Calculated properties

With r²SCAN, we obtain for the ordered Ba$_{2.5}$Sr$_{0.5}$MgSi$_{2}$O$_{8}$ (001) surface (P2/c, no. 13) a surface energy of 0.85 J m-2.